First-principles data

| Compound | Space group | Theory | Shear modulus [GPa] | Young's modulus [GPa] |
|---|---|---|---|---|
| Zr2NbC3 | P6_3/mmc, No. 194 | DFT-r2SCAN | 149 | 374 |
| ZnGa2Se2S2 | P-421m | DFT-r2SCAN | 30 | 74 |